First-principles data

- α-cristobalite SiO2(101) with 4.9 single silanols per nm², band of the rock of CH3 bonded to N (the 2nd highest in wavenumber of 4 such; one mode per cell) at the reacting site after the step Hf-O-H* + SiH(NMe2)3 → Hf-O-SiH(NMe2)2* + HNMe2 (earlier: HfCl4 binds at O-H and loses Cl as HCl, then H2O replaces the grafted group's Cl with OH, releasing HCl (three times)), 1.6 nm² cell: r²SCAN+rVV10 (remark: such values missed their lab check in r2SCAN+rVV10; the product may have lower forms) ν̃_harm 1269 cm⁻¹